Computed values

| crystal | symmetry | functional | result |
|---|---|---|---|
| MnGaNbO6 | P42nm, No. 102 | r²SCAN+U | phonon cutoff frequency 827 1/cm; mean vibrational frequency 395 1/cm; Debye temperature from the mean phonon frequency 758 K; width of the largest phonon bandgap 26 1/cm; zero-point vibrational energy 73.5 meV atom⁻¹; specific heat at constant volume at 298 K 0.524 kJ/(kg K) |
| ZnInAsSe | R3m, No. 160 | r²SCAN+rVV10 | phonon cutoff frequency 254 1/cm; maximum ωLO(Γ) 254 1/cm; mean vibrational frequency 147 1/cm; Debye temperature from the mean phonon frequency 283 K; width of the largest phonon bandgap 7 1/cm; zero-point vibrational energy 27.4 meV atom⁻¹ |